{"compound": "Si0.5Ge0.5(100)-(2×1), with one F on each dimer atom", "system": "etch step (*Ge)2(*GeF)SiF + HF(g) → (*Ge)2SiF2 + *GeHF (HF breaking the Si-Ge dimer bond), Si site with initial d(Si–F) = 1.59 Å and d(Si–Ge) = 2.38, 2.39, 2.46 Å, 1.22 nm² supercell", "method": "r2SCAN+rVV10", "remark": "not checked against measurements; one random arrangement of the alloy", "ΔE_ads before reaction (negative if bound) [eV]": -0.47, "energy of the product relative to the separated reactants [eV]": -1.74}
{"compound": "aqueous-phase deprotonation step [CrO2(OH)2] → [CrO3(OH)]⁻ + H⁺", "method": "ωB97M-V/SMD//B3LYP-D4 with no outer waters and a literature proton hydration energy", "remark": "this method missed its lab check; the method's mean absolute error on like measurements is 4.1 log units", "acid ionization constant (pK_a) at 25 °C": -4.7, "standard Gibbs free energy change for the reaction at 25 °C [kJ/mol]": -27.0}
{"compound": "individual molybdenum atom adsorbed on the (100) surface of copper under an equibiaxial compressive strain of 1.5%", "method": "DFT (PBEsol)", "remark": "not checked against measurements", "lowest hopping diffusion barrier [eV]": 0.541}
{"compound": "reaction Ru(acac)* + O* → Ru(CH3C(O)CHC(CH2)O)* + OH* on Ru(10-15)", "system": "acac: acetylacetonate", "method": "r2SCAN+rVV10//rev-vdW-DF2", "remark": "this method puts whole depositions too far uphill", "ΔE of reaction with adsorbates at infinite separation [eV]": -0.35}
{"compound": "(11-20) slab in vacuum with 10 cation layers cleaved from bulk wurtzite AlN (space group P6_3mc)", "system": "after in-plane lattice relaxation, areas referred to the as-cut slab, bare surfaces", "method": "one-shot HSE06 on r2SCAN+rVV10 orbitals and geometries", "remark": "not checked against measurements; the k-mesh can miss a band edge", "bulk-referenced electron affinity (average of the two surfaces) [eV]": 1.20}
{"compound": "gaseous Pt(allyl)2", "system": "name: bis(allyl)platinum", "method": "ωB97M-V without VV10//ωB97X-D3(BJ)", "remark": "not checked against measurements", "mean static electronic polarizability volume α′ [Å³]": 16.0}
{"compound": "c-silicon", "system": "manganese interstitial (Mn(i)), lowest-energy state along the hop path", "method": "HSE06 hybrid DFT", "remark": "the same calculation in r2SCAN missed its lab check", "min eig(Pij), elastic dipole tensor, q = +1, EF − E_VBM = 0 (positive for expansion) [eV]": 3.8, "middle principal elastic dipole moment at charge +1, Fermi level at VBM (sign convention: positive expands the crystal) [eV]": 4.7, "elastic dipole tensor, max. principal value (q = +1, EF at VBM, > 0 for expansion) [eV]": 4.7}
{"compound": "hydrogenated silicon nitride glass (SiN:H, H atomic fraction 20%) represented by Si44N62H26", "system": "one CH4 molecule, guest stationary in the most stable position of one cell, its centre 3.08 Å from the nearest atom of the empty glass, nearest guest–host pair H–H at 2.53 Å", "method": "r2SCAN+rVV10", "remark": "the glass is a bond-switching model", "7th highest guest harmonic frequency in the frozen-host approximation [cm⁻¹]": 1310, "8th highest guest harmonic frequency in the frozen-host approximation [cm⁻¹]": 1300, "9th highest guest harmonic frequency in the frozen-host approximation [cm⁻¹]": 1300, "10th highest guest harmonic frequency in the frozen-host approximation [cm⁻¹]": 160, "11th highest guest harmonic frequency in the frozen-host approximation [cm⁻¹]": 120, "12th highest guest harmonic frequency in the frozen-host approximation [cm⁻¹]": 110}